PBEsol+DMFT predicts that orthorhombic Zr$_{2}$Ti$_{2}$Al$_{3}$ [Cmmm] has a long-time d-shell moment in the paramagnet (maximum over sites) of 0.227 Bohr magnetons, a largest unscreened (instantaneous) d-shell local moment of 1.643 Bohr magnetons and a QP mass enhancement of 1.161.
r²SCAN predicts that triclinic In$_{4}$SiGeS$_{10}$ [P1] has a theoretical energy gap of 2.16 eV.
GGA-PBEsol predicts that Lu2MoWN6 [R3] has an electron effective mass of 0.54 m0.
r²SCAN predicts that a substitutional aluminum impurity at the zinc site in triclinic ZnIn$_{3}$AsTe$_{4}$ [P1] (1 in 4) (remark: doubtful) has an energy of substitution of 0.67 eV.
PET-OMat-S (machine-learned potential) predicts that hexagonal TiNb$_{2}$Zn$_{6}$ [P6/mmm] has a bulk modulus B$_{0}$ of 118 GPa.
HSE12 predicts that the (100) surface of tetragonal Cs$_{2}$SnBr$_{4}$I$_{2}$ [I4/mmm] (11.9 Å film) has an E$_{vac}$ − E$_{VBM}$ of 7.23 eV.
r²SCAN predicts that a neutral sodium monovacancy (site 2 of 2) in rhombohedral RbNa$_{2}$AcI$_{6}$ [R3] (30-atom cell) has a net spin magnetisation per cell of 0.999 Bohr magnetons and a largest on-site spin moment of 0.133 Bohr magnetons.
r²SCAN gives tetragonal Th$_{2}$NBiO [I$\bar{4}$m2] (remark: doubtful: it includes the strain energy of another functional's geometry) an E$_{form}$ of -2.41 eV atom⁻¹.
r²SCAN predicts that monoclinic Ca$_{2}$ScBiO$_{6}$ [P2$_{1}$/c] has a theoretical width of the largest electronic gap close to E$_{F}$ of 2.694 eV and a theoretical HOMO-LUMO gap of 2.694 eV.
HSE predicts that a neutral titanium-on-bismuth antisite defect in hexagonal Ti$_{4}$GeC$_{2}$Bi [P$\bar{6}$m2] (32-atom cell) has a density of electronic states g(E) within roughly 0.4 eV on either side of the Fermi level of 0.430 states/eV per atom.
HSE predicts that tetragonal HfZrInAl [P4mm] has a density of electronic states g(E) within roughly 0.4 eV on either side of the Fermi level of 0.530 states/eV per atom.
PET-OMAD-S (machine-learned potential) predicts that monoclinic Sc$_{8}$Pt$_{4}$Cu$_{2}$ZnCd [P2/m] has a G$_{Hill}$ of 46.32 GPa, a Young's modulus (Voigt–Reuss–Hill average) of 122.9 GPa, a largest normal-mode wavenumber at the simulation cell's Brillouin-zone center of 278.1 cm⁻¹, a mixing energy relative to Sc$_{4}$Pt$_{2}$CuZn and Sc$_{4}$Pt$_{2}$CuCd in the R$\bar{3}$m structure of 0.602 meV per atom, a Poisson's ratio from the Hill-averaged bulk and shear moduli of 0.327 and a longitudinal wave velocity of the polycrystalline aggregate of 4.579 km/s.
PET-OMAD-S (machine-learned potential) predicts that orthorhombic Ti$_{5}$Pd [Cmmm] has an E$_{form}$ of -0.21 eV atom⁻¹.
r²SCAN predicts that the (11-20) surface of B3P2As [P3m1] (8.1 Å film) has a theoretical direct band gap of 1.028 eV.
vdW-DF2 predicts that orthorhombic Na$_{2}$FeSe$_{2}$ [Ibam] (remark: not the ground state) has a largest on-site spin moment of 3.339 Bohr magnetons.
rev-vdW-DF2 predicts that a substitutional copper impurity at the silver site in monoclinic La$_{6}$AgGa [C2/m] (1 in 4) has a density of electronic states g(E) within roughly 0.4 eV on either side of the Fermi level of 1.093 states/eV per atom.
vdW-DF2 gives a substitutional silicon impurity at the aluminum site (site 1 of 3) in trigonal InAl$_{3}$B$_{2}$P$_{6}$ [P3m1] (1 in 9) a theoretical HOMO-LUMO gap of 0.000 eV.
r²SCAN predicts that a neutral magnesium monovacancy (site 1 of 2) in tetragonal Mg$_{3}$AgIn$_{12}$ [P4/mmm] (32-atom cell) has a density of electronic states g(E) within roughly 0.4 eV on either side of the Fermi level of 0.411 states/eV per atom.
r²SCAN predicts that a neutral palladium monovacancy (10-fold site) in monoclinic Ti$_{3}$Co$_{2}$Pd$_{2}$As$_{4}$ [Pm] (33-atom cell) has an average nearest-neighbor outward relaxation at the defect site of -0.041 Å and a maximum host-atom displacement of 0.134 Å.
GGA-PBEsol gives a neutral nickel-on-palladium antisite defect (next to 4 Co, 5 Ni and 3 Pd) in monoclinic Co$_{2}$Pd$_{3}$Ni$_{3}$ [Cm] (24-atom cell) a density of electronic states g(E) within roughly 0.4 eV on either side of the Fermi level of 1.274 states/eV per atom, a DOS spin polarization near E$_{F}$ of -64.76 %, a net spin magnetisation per cell of 19.96 Bohr magnetons and a largest on-site spin moment of 1.869 Bohr magnetons.
PBEsol+DMFT predicts that the (001) surface of monoclinic Cr$_{2}$ZrS$_{4}$ [C2/m] (16.2 Å film) has a long-time d-shell moment in the paramagnet (maximum over sites) of 3.447 Bohr magnetons and a largest unscreened (instantaneous) d-shell local moment of 3.646 Bohr magnetons.
WC gives monoclinic FeCoNi$_{3}$ [Cm] a magnetic moment of 1.24 μ_B/atom.
r²SCAN predicts that the (0001) surface of hexagonal PuCl$_{3}$ [P6$_{3}$/m] (4.2 Å film) (remark: doubtful) has a density of electronic states g(E) within roughly 0.2 eV on either side of the Fermi level of 1.207 states/eV per atom and a DOS spin polarization near E$_{F}$ of 100 %.
GGA-PBEsol predicts that a substitutional silicon impurity at the arsenic site (site 2 of 6) in triclinic In$_{7}$PAs$_{6}$ [P1] (1 in 12) has an energy of substitution of 1.43 eV.
r²SCAN predicts that a substitutional tin impurity at the arsenic site (site 3 of 3) in monoclinic Ga$_{2}$AlAs$_{3}$ [Cc] (1 in 24) (remark: doubtful) has an energy of substitution of 2.10 eV.
r²SCAN gives a (311) film of AuAl2 (about 13 Å thick, with Sn for the outermost Al) a vacuum work function of 4.73 eV.
HSEsol predicts that a (100)-oriented film of CaZn$_{2}$GaAl (about 10 Å thick ({100} on the underlying tetragonal axes), with In for the outermost Al) has a theoretical energy gap of 0.00 eV.
r²SCAN+D3(BJ)+SOC predicts that the (100) surface of tetragonal YScGa [P4/nmm] (6.4 Å film) has a vacuum work function of 3.16 eV.
HSE gives Ta2WCu [P4/mmm] (remark: doubtful: it includes the strain energy of another functional's geometry) an E$_{form}$ of 0.06 eV atom⁻¹.
r²SCAN+rVV10 gives the (100) surface of VPd2NiGe2 [P21/m] (12.4 Å film) a vacuum work function of 4.68 eV.
GGA-PBEsol predicts that the (010) surface of orthorhombic Cs$_{2}$PdSb$_{2}$ [Cmcm] (15.1 Å film) has a CBM depth below vacuum of 1.70 eV.
HSE gives the (100) surface of monoclinic SnTe$_{5}$ [P2/m] (5.5 Å film) a theoretical energy gap of 0.42 eV.